Simulation summary

According to DFT-r2SCAN, Co2NiAl3 (space group P4/mmm) has a shear modulus of elasticity of 113 GPa, an E of 280 GPa, a Poisson's ratio σ of 0.24, a density of 6.17 g/cm^3, a K of 177 GPa and a universal elastic anisotropy index of 0.58. At the r2SCAN+U level, CaSc2VO6 (space group P1) shows a shear modulus of elasticity of 72.9 GPa, an E of 191 GPa, a Poisson's ratio σ of 0.31, a density of 3.91 g/cm^3, a K of 166 GPa and a universal elastic anisotropy index of 0.30. At the DFT-r2SCAN level, LaYIn6 (space group P4/mmm) shows a shear modulus of elasticity of 29.2 GPa, an E of 75.0 GPa, a Poisson's ratio σ of 0.28, a density of 7.37 g/cm^3, a K of 57.5 GPa and a universal elastic anisotropy index of 0.03. At the DFT-r2SCAN level, TaNi3Se4 (space group P-43m) shows a shear modulus of elasticity of 18.7 GPa, an E of 49.2 GPa, a Poisson's ratio σ of 0.31, a density of 6.65 g/cm^3, a K of 44.3 GPa and a universal elastic anisotropy index of 0.85. According to DFT-r2SCAN, Y2NiIr3Ga4 (space group P-4m2) has a shear modulus of elasticity of 34.9 GPa, an E of 97.1 GPa, a Poisson's ratio σ of 0.39, a density of 10.4 g/cm^3, a K of 146 GPa and a universal elastic anisotropy index of 0.32. According to r2SCAN+rVV10, Ba5Sb2OS (space group P4/mmm) has a shear modulus of elasticity of 23.0 GPa, an E of 57.7 GPa, a Poisson's ratio σ of 0.25, a density of 5.00 g/cm^3, a K of 39.2 GPa and a universal elastic anisotropy index of 0.11. According to DFT-r2SCAN, Pt2CuZn (space group I4/mmm) has a shear modulus of elasticity of 65.1 GPa, an E of 177 GPa, a Poisson's ratio σ of 0.36, a density of 15.6 g/cm^3, a K of 203 GPa and a universal elastic anisotropy index of 1.6. At the DFT-r2SCAN level, Zr5Ga (space group Cmmm) shows a shear modulus of elasticity of 33.5 GPa, an E of 90.2 GPa, a Poisson's ratio σ of 0.35, a density of 6.76 g/cm^3, a K of 98.6 GPa and a universal elastic anisotropy index of 1.2. At the DFT-r2SCAN level, Hf4Fe3Rh (space group Pmmm) shows a shear modulus of elasticity of 75.2 GPa, an E of 196 GPa, a Poisson's ratio σ of 0.30, a density of 12.8 g/cm^3, a K of 165 GPa and a universal elastic anisotropy index of 0.25. In the lab, Cu2NiSn3S8 (cubic, Fd-3m) shows a density of 4.85 g/cm³ (X-ray density). At the DFT-r2SCAN level, Cu2NiSn3S8 (space group R-3m) shows a shear modulus of elasticity of 41.4 GPa, an E of 106 GPa, a Poisson's ratio σ of 0.29, a density of 4.83 g/cm^3, a K of 82.4 GPa and a universal elastic anisotropy index of 0.58. According to DFT-r2SCAN, SrIr4Sn6 (space group I-42m) has a shear modulus of elasticity of 60.5 GPa, an E of 157 GPa, a Poisson's ratio σ of 0.30, a density of 10.8 g/cm^3, a K of 128 GPa and a universal elastic anisotropy index of 1.1. According to DFT-r2SCAN, Pd4Ag2Au3 (space group C2/m) has a shear modulus of elasticity of 41.8 GPa, an E of 115 GPa, a Poisson's ratio σ of 0.38, a density of 14 g/cm^3, a K of 154 GPa and a universal elastic anisotropy index of 1.4. At the DFT-r2SCAN level, CuNiTe3 (space group Cmc21) shows a shear modulus of elasticity of 24.7 GPa, an E of 65.6 GPa, a Poisson's ratio σ of 0.33, a density of 7.54 g/cm^3, a K of 63.5 GPa and a universal elastic anisotropy index of 0.40. At the r2SCAN+rVV10 level, Y4SiPTe2 (space group P2/m) shows a shear modulus of elasticity of 48.0 GPa, an E of 118 GPa, a Poisson's ratio σ of 0.23, a density of 5.26 g/cm^3, a K of 72.9 GPa and a universal elastic anisotropy index of 0.71. At the DFT-r2SCAN level, Au4In (space group C2/m) shows a shear modulus of elasticity of 17.5 GPa, an E of 50.4 GPa, a Poisson's ratio σ of 0.44, a density of 16.5 g/cm^3, a K of 133 GPa and a universal elastic anisotropy index of 0.94. According to DFT-r2SCAN, ordered Ta0.5Nb0.5Mo (space group P4/mmm) has a shear modulus of elasticity of 78.7 GPa, an E of 212 GPa, a Poisson's ratio σ of 0.35, a density of 11.6 g/cm^3, a K of 234 GPa and a universal elastic anisotropy index of 0.65.